Calculated properties

In3Te2 (#164)
functional: RPBE
remark: on (0001)
RPBE potential of zero charge U_PZC: 0.00 V
EDL capacitance calculated with the RPBE functional: 13.5 μF/cm²